Simulation summary

According to r2SCAN+rVV10//rev-vdW-DF2, the reaction CH3OH* → CH2OH* + H* on Ru(0001) precovered with 1.3 dmpd per nm² (1.59 nm² cell, dmpd: 2,4-dimethylpentadienyl) (remark: the same calculation in rev-vdW-DF2 missed its lab check on clean surfaces' barriers; the clean surface's cell may differ in width) has a transition-state energy relative to that on the clean surface, both referenced to the gas phase of 0.15 eV. According to RPBE//rev-vdW-DF2, the reaction Ir(EtCp)(chd)* → Ir(EtCp)* + chd* on Ir(211) precovered with 5.5 H per nm² (1.82 nm² cell, chd: 1,3-cyclohexadiene) (remark: DFT didn't follow the whole path; the saddle is mainly another motion than the bond's breaking; the clean surface's value is doubtful) has a transition-state energy relative to that on the clean surface, both referenced to the gas phase of 2.49 eV. At the RPBE//rev-vdW-DF2 level, AlH(CH3)2* → AlH(CH3)* + CH3* on Cp-precovered (3.0 nm⁻²) Al/Sc-terminated Al3Sc(111) (surface cell area 2.03 nm²) (remark: the surface itself rearranges; may include a further rebuilding of the surface; the clean surface's cell may differ in width) shows a transition-state energy relative to that on the clean surface, both referenced to the gas phase of 1.12 eV. According to rev-vdW-DF2, Ni(CH2CHCH2)2* → Ni(CH2CHCH2)(CH2CHCH)* + H* on δ-Ni2Si(100) (b < a < c), Ni-terminated, 5.7 Cl nm⁻² precoverage (surface cell area 1.05 nm²) (remark: this method missed its lab check on clean surfaces' barriers; it binds differently on the clean surface) has a transition-state energy relative to that on the clean surface, both referenced to the gas phase of 1.67 eV. At the optB88-vdW//rev-vdW-DF2 level, the reaction RhCl(CO)2* → Rh(CO)2* + Cl* on Al/Rh-terminated RhAl(110) precovered with 4.0 C2H5 per nm² (1.01 nm² cell) (remark: the same calculation in rev-vdW-DF2 missed its lab check on clean surfaces' barriers; the clean surface's value is doubtful) shows a transition-state energy relative to that on the clean surface, both referenced to the gas phase of 0.18 eV. At the RPBE//rev-vdW-DF2 level, the reaction Ti(CH3)Cl3* → TiCl3* + CH3* on Si-terminated C54-TiSi2(111) precovered with 3.7 N(CH3)2 per nm² (surface cell area 1.36 nm²) (remark: the barrier may be far too high, as the path may not begin at the reactant's lowest pose; it binds differently on the clean surface) shows a transition-state energy relative to that on the clean surface, both referenced to the gas phase of 0.58 eV. At the rev-vdW-DF2 level, the reaction MoBr4* + H* -> MoBr3* + HBr* on silicon-terminated Mo3Si(110) precovered with 14.8 H/nm² (surface cell area 1.35 nm²) (remark: this method missed its lab check on clean surfaces' barriers; the barrier may be too high, as the path starts above the reactants' lowest state; the layer rearranges into a higher form than its reference, and a lower one may exist; the clean surface's value is doubtful) shows a transition-state energy relative to that on the clean surface, both referenced to the gas phase of 1.27 eV. At the optB88-vdW//rev-vdW-DF2 level, the reaction Ni(PF3)4* → Ni(PF3)3* + PF3* on Ni/Si-terminated NiSi(111) precovered with 3.9 I per nm² (1.54 nm² cell) (remark: the same calculation in rev-vdW-DF2 missed its lab check on clean surfaces' barriers; the clean surface was searched harder than the layer) shows a transition-state energy relative to that on the clean surface, both referenced to the gas phase of 0.05 eV.